According to r2SCAN, the V_Fe (q = 0) defect in ScFeIr in Imma has a ΔM_tot per vacancy of -2.8 μB.

According to r2SCAN, a neutral N vacancy in GaZr3N2 in P63/mmc has a ΔM_tot per vacancy of 0.00 μB.

According to r2SCAN, a neutral O vacancy in GaRuO4 in P2/c has a ΔM_tot per vacancy of 0.00 μB.

According to r2SCAN+rVV10, the V_Te (q = 0) defect in In4SnTe7 in Pmn2_1 has a ΔM_tot per vacancy of 0.00 μB.